| Compound | Space group | Case | experiment | Theory | Remark | Result |
|---|---|---|---|---|---|---|
| MgTi₂N | C2/m, No. 12 | in the MgZr₂N lattice | - | PBEsol+DMFT | - | computed band gap 0.00 eV |
| TiV₂Co | Immm, No. 71 | - | - | HSE | - | density of states within about 0.2 eV of the Fermi level 0.478 states/eV per atom; mean Fermi velocity 4.591 10⁵ m/s |
| Ta₂MoO₈ | Cmm2, No. 35 | +4.5% shear deformation between [010] and [001] | - | r²SCAN | doubtful: the cells may differ in a second way, such as a distortion that only some of them made, so their differences needn't come from the stated change | mean electron mass 2.22 m_e |
| V₂ZnO | Cmcm, No. 63 | in the Ti₂ZnO lattice | - | r²SCAN | - | density of states within about 0.2 eV of the Fermi level 0.604 states/eV per atom |
| elemental tin | P6₃/mmc, No. 194 | - | Sn (I41/amd): shear modulus 17.2 GPa; Sn (tetragonal (white tin), I41/amd): Young's modulus 53 GPa | GFN1-xTB (tight binding) | - | shear modulus (Hill average) 18.81 GPa; Young's modulus (Hill average) 50.94 GPa; elastic constant C11 84.26 GPa; elastic constant C12 46.85 GPa; elastic constant C13 42.96 GPa; elastic constant C33 89.98 GPa |
| La₂MnPd₃P₄ | P4̄m2, No. 115 | - | - | GGA-PBEsol | not the ground state | volume 17.3 Å³/atom |
| Pb₄SiC₃ | P6̄m2, No. 187 | - | - | vdW-DF3-opt1 | - | density of states within about 0.2 eV of the Fermi level 0.460 states/eV per atom |
| Ta₅Au₇ | C2/m, No. 12 | - | - | GGA-PBEsol | - | volume 16.9 Å³/atom |